crystal	theory	result
CuGaSe2, doped with 10^18.5 cm⁻³ As, grown at 600 °C with anion share 1 and copper share 1	VASP (PBEsol with hybrid band edges)	log₁₀(p/cm⁻³) 13.45; log10(compensating charge concentration [cm^-3]) 19.81; supersaturation of the dopant -0.0492 eV
4H-SiC grown at T = 1800 °C with anion share 1 and doped with Al to 10^17.7 cm^-3	HSE06 defect energies in mass action	log₁₀(p/cm⁻³) 16.84; log10(compensating charge concentration [cm^-3]) 12.26; log10 of the solubility limit in cm⁻³ 19.80; supersaturation of the dopant -1.51 eV
GaAs with 10^19.65 beryllium dopant atoms per cubic centimetre, synthesized at 700 °C with the anion share set to 0.5	our DFT code (r2SCAN)	log₁₀(p/cm⁻³) 19.65; acceptor ionisation energy 0.0202 eV; supersaturation of the dopant -0.400 eV
WS2 with 10^20.7 tantalum dopant atoms per cubic centimetre, synthesized at 900 °C with the anion share set to 0.8	HSE06 defect energies with mass action	log₁₀(p/cm⁻³) 20.70; supersaturation of the dopant 0.0647 eV